First-principles data

Ni4Al3Si in P4/mmm
functional: r²SCAN
R at λ = 450 nm: 49 %
R at λ = 550 nm: 45 %
R at λ = 633 nm: 37 %
R at λ = 650 nm: 36 %